Computed values

When the etch reaction MgO(s) + 2 HCl(g) + DME(g) → MgCl2(DME)(g) + H2O(g) (DME = 1,2-dimethoxyethane) of MgO(s) (Fm-3m) is calculated with ωB97M-V//r2SCAN+rVV10 (remark: only r2SCAN+rVV10 has a lab check's verdict), the ΔE_overall per atom removed is -0.41 eV. We ran rev-vdW-DF2 on CCCHC(O)CO(a) → CCCHCO(a) + CO(a) on the rhodium (100) surface (remark: this method missed its lab check) and found that its transition-state energy relative to the adsorbed reactant is 0.24 eV. When a tantalum dopant on a zirconium site paired with an yttrium dopant on a zirconium site in m-zirconium(IV) oxide (charge +1, spin 1/2, about C1 symmetry, nucleus: O with 2 Zr at 2.17 to 2.19 Å and 1 Y at 2.36 Å, with the most spin) is calculated with r2SCAN on HSE06 geometries, the oxygen-17 quadrupole coupling constant (QCC) is -12.3 MHz and the atomic spin population (Voronoi partitioning) is 0.693 electrons. When Pt on B's site in NbB2 (P6/mmm) is calculated with optB86b-vdW on r2SCAN geometries (remark: not checked against measurements), the solution energy of Pt relative to bulk Pt and bulk B is 2.22 eV. We ran HSE06 on Ni on Hf's site in HfSiO4 (I41/amd) (charge 0, spin 1, about C1 symmetry, nucleus: O with 1 Si at 1.61 Å, 1 Ni at 2.02 Å and 1 Hf at 2.08 Å, 2.02 Å from the atom with the most spin) and found that its local p-channel spin population (PAW-sphere projection) is 0.044 electrons. When Taᵢ diffusion in hexagonal molybdenum monophosphide (MoP) (P6̄m2) is calculated with r2SCAN, the net atomic charge of Ta from Bader analysis, lowest-energy state is 1.40 e, the local magnetic moment on Ta in the most stable configuration is 0 Bohr magnetons, the defect-induced volume change upon relaxation, lowest-energy state is 28.1 Å³, the nearest tantalum-phosphorus separation in the lowest-energy state is 2.48 Å and the nearest tantalum-molybdenum separation in the lowest-energy state is 3.22 Å. When gaseous BiF4 (name: bismuth tetrafluoride) is calculated with G0W0@ωB97X-D3(BJ)//ωB97X-D3(BJ) (remark: not checked against measurements), the binding energy of occupied level 7 counted down from the HOMO, degenerate levels counted once is 21.8 eV, the binding energy of occupied level 8 counted down from the HOMO, degenerate levels counted once is 35.9 eV and the binding energy of occupied level 9 counted down from the HOMO, degenerate levels counted once is 36.6 eV. When Ir–CH₂CHCHCH₂ bond cleavage in adsorbed Ir(CH₂CHCHCH₂), giving Ir* + CH₂CHCHCH₂*, on Ir(100) is calculated with harmonic transition-state theory on rev-vdW-DF2 (remark: this method missed its lab check on barriers), the log₁₀ of the forward rate constant k_f (s⁻¹) at 200 °C is 3.2, the log₁₀ of the forward rate constant k_f (s⁻¹) at 300 °C is 4.9, the log₁₀ of the forward rate constant k_f (s⁻¹) at 400 °C is 6.1 and the log10(k_rev/s⁻¹) at 300 °C, per site at unit coverages is 4.5.